With r2SCAN with HSE06 band edges, we obtain for a Lu3Si5 contact on H-terminated diamond(111) (remark: this method failed its lab check) an electron injection barrier of 4.62 eV and a hole injection barrier of 0.67 eV.
Calculations on a CoIn2 contact on GaN(0001) with r2SCAN with HSE06 band edges (remark: this method failed its lab check) yield an electron injection barrier of 0.55 eV and a hole injection barrier of 2.60 eV.
With r2SCAN with HSE06 band edges, we obtain for a ReSi contact on Si(111), with segregated Zn (remark: this method failed its lab check) an electron injection barrier of 0.38 eV and a hole injection barrier of 0.73 eV.
Calculations on Pd(111) in contact with SrSnO3(001) with r2SCAN+rVV10 with HSE06 band edges yield an electron injection barrier of 0.75 eV.
With r2SCAN+rVV10 with HSE06 band edges, we obtain for Fd-3m LiGa(100) on R-3m CuRhO2(01-12) (remark: this method failed a lab check: a barrier's change between two metals on one substrate) an electron injection barrier of 1.17 eV and a hole injection barrier of 1.12 eV.
Calculations on GaN covered by a-Lu0.9Ga0.1O1.5 with r2SCAN with hybrid band edges (remark: a learned potential made the glass; this method failed a lab check: barrier for electrons) yield a conduction band step from GaN to Lu0.9Ga0.1O1.5 of 0.964 eV.
With r2SCAN with hybrid band edges, we obtain for amorphous Hf0.9Nb0.1O2.05 on 4H-SiC (remark: a learned potential made the glass; this method failed a lab check: barrier for electrons) a conduction band step from 4H-SiC to Hf0.9Nb0.1O2.05 of 0.755 eV.
With r2SCAN+rVV10 with HSE06 band edges, we obtain for Au(001) on Mg2SiO4(100) (olivine structure) an electron injection barrier of 4.15 eV.